Computed values

[r2SCAN+rVV10] Pnma YAlO3 (001)/Pnma ScAlO3 (001) interface, lattice match 2: work of separation = 4.01 J/m², shortest distance across = 1.87 Å, interface dipole = -0.423 eV
[r2SCAN+rVV10] R-3m Bi (0001)/Fm-3m CdF2 (111) interface (remark: this method failed a lab check: work of separation): work of separation = 0.415 J/m²